Simulation summary

Crystal & Symmetry & System & Theory & Calculated band gap [eV] \\
\hline
La4NP2Bi & Cmcm & - & HSE06 & 0.00 \\
BaPd$_2$Au$_4$ & I4/mmm & (100)-oriented surface, slab thickness = 10.5 Å & PBEsol & 0.00 \\
CrSb$_3$S$_8$ & R$\bar{3}$m & two-dimensional structure, 2 ML & HSE06 & 0.00 \\
Sc$_3$PdNi$_2$ & P4/mmm & - & SCAN+rVV10 & 0.00 \\
MnCo$_5$Ga$_6$ & Immm & (001)-oriented surface, slab thickness = 18.0 Å & r2SCAN & 0.00 \\
K$_2$Au$_2$ZrS$_4$ & C222 & - & HSE06 & 2.03 \\
Sc2Pd3Sn2 & R3m & (11-20) surface, 4.5 Å film & HISS & 0.00 \\
SrYSe$_2$F & P4/nmm & (100)-oriented surface, slab thickness = 8.1 Å & HSE06 & 1.61 \\